First-principles data

α-cristobalite SiO2(101) surface with 4.9 single silanol groups per nm², C atom (in C8H17N2Ni; bonded to H, N and 2 C; C-N 1.47 Å, C-C 1.52 to 1.53 Å) of the adsorbed product of the step O-H* + Ni(iPr-amd)2 → O-Ni(iPr-amd)* + HiPr-amd (iPr-amd = N,N'-diisopropylacetamidinato), adsorbate coverage of 0.61 per nm² | r2SCAN ΔSCF on r2SCAN+rVV10 geometries (remark: not checked against measurements; the product may have lower forms) | core-level C 1s binding-energy shift (relative to C bonded to 4 H in gaseous CH4): 0.51 eV | initial-state part of the C 1s shift (relative to C bonded to 4 H in gaseous CH4): 2.32 eV | final-state (screening) part of the C 1s shift (relative to C bonded to 4 H in gaseous CH4): -1.81 eV